DFT results

Q: What does MGGAC give for neutral interstitial Al in InAl7P4As4 in Pm (32-atom supercell)?
A: The calculated widest gap near the Fermi level is 0.702 eV and the calculated gap between filled and empty levels is 0.000 eV.

Q: What does HSE06 give for a Hg atom occupying a Cu lattice site in a sheet of CuC4N2H4Cl2 (sublattice concentration 1/4)?
A: The calculated widest gap near the Fermi level is 2.830 eV and the calculated gap between filled and empty levels is 2.830 eV.